{"compound": "BH_ads on molybdenum (110)", "method": "RPBE//rev-vdW-DF2", "remark": "the same calculation in rev-vdW-DF2 missed its lab check", "energy of formation from BH3(g) and H2(g) [eV]": -1.36}
{"compound": "N on O's site in amorphous In-Ga-Zn oxide (In:Ga:Zn = 1:4:1)", "system": "at an O site originally bonded to Ga at 1.85 Å, Ga at 1.90 Å, Ga at 2.13 Å, Zn at 2.20 Å, Fermi level at the conduction band minimum, against ½N2 and ½O2", "method": "DD-PBE0", "remark": "a learned potential made the glass; not checked against measurements, and a related check on crystals missed; one site in one model", "formation energy of the defect in the -1 charge state [eV]": 3.15}
{"compound": "N dopant at the O site of amorphous In-Ga-O with cation ratio In:Ga = 2:1", "system": "on a fourfold O site with Ga (1.92, 1.93 Å) and In (2.12, 2.17 Å) neighbors in the pristine host, Fermi energy at the conduction band edge, with respect to ½N2 and ½O2", "method": "DD-PBE0", "remark": "a learned potential made the glass; not checked against measurements, and a related check on crystals missed; one site in one model", "formation energy of the defect in the +1 charge state [eV]": 6.15, "formation energy of the defect in the -1 charge state [eV]": 3.61}
{"compound": "AlClI3 on Al-terminated gamma-TiAl(110)", "method": "optB88-vdW//rev-vdW-DF2", "remark": "the same calculation in rev-vdW-DF2 missed its lab check; a bond is so stretched that an adsorbate may be little more than its pieces", "E_form using solid Al and HCl, HI and H2 gases as references [eV]": -6.11}
{"compound": "adsorbed CCCCC on Al/Ni-terminated NiAl(110)", "method": "RPBE//rev-vdW-DF2", "remark": "the same calculation in rev-vdW-DF2 missed its lab check", "energy of formation from CH4(g) and H2(g) [eV]": 11.15}
{"compound": "Ir(CH2CHCCH2)Cp adsorbed on Ir(211)", "method": "RPBE//rev-vdW-DF2", "remark": "the same calculation in rev-vdW-DF2 missed its lab check", "formation energy w.r.t. Ir(s) + CH4(g) + H2(g) [eV]": 9.63}
{"compound": "Si2 adsorbed on Si-terminated MnP-type RhSi(011) (axes b < a < c)", "method": "RPBE//rev-vdW-DF2", "remark": "the same calculation in rev-vdW-DF2 missed its lab check", "energy of formation from SiH4(g) and H2(g) [eV]": -0.14}
{"compound": "interstitial F in amorphous In-Zn oxide (In:Zn = 1:5)", "system": "at a site where it rests at charge -1 as a fluoride ion, with F bonded to Zn at 1.99 Å, Zn at 2.15 Å, Zn at 2.15 Å, Fermi level at the conduction band minimum, against ½F2", "method": "HISS", "remark": "a learned potential made the glass; not checked against measurements; one site in one model", "formation energy of the defect in the -1 charge state [eV]": -3.52}
{"compound": "N dopant at the O site of amorphous In-Ga-O with cation ratio In:Ga = 1:1", "system": "on a fourfold O site with Ga (1.98, 2.04 Å) and In (2.16, 2.54 Å) neighbors in the pristine host, Fermi energy at the conduction band edge, with respect to ½N2 and ½O2", "method": "r²SCAN", "remark": "a learned potential made the glass; not checked against measurements, and a related check on crystals missed; a single hole may be bound too weakly; one site in one model", "formation energy of the defect in the 0 charge state [eV]": 4.73}
{"compound": "adsorbed CH3CH(CH2)CH3 on Al/Sc-terminated Al3Sc(111)", "method": "optB88-vdW//rev-vdW-DF2", "remark": "the same calculation in rev-vdW-DF2 missed its lab check", "energy of formation from CH4(g) and H2(g) [eV]": 2.01}
{"compound": "PF2 on the Ru/Si-terminated CsCl-type RuSi(110) surface", "method": "r2SCAN+rVV10//rev-vdW-DF2", "remark": "the same calculation in rev-vdW-DF2 missed its lab check", "formation energy relative to HF(g), PH3(g) and H2(g) [eV]": -2.28}
{"compound": "TiCp(NH)Cl adsorbed on N/Ti-terminated TiN(100)", "method": "RPBE//rev-vdW-DF2", "remark": "the same calculation in rev-vdW-DF2 missed its lab check", "formation energy E_f with respect to solid titanium and gaseous CH4, HCl, NH3 and H2 [eV]": 3.34}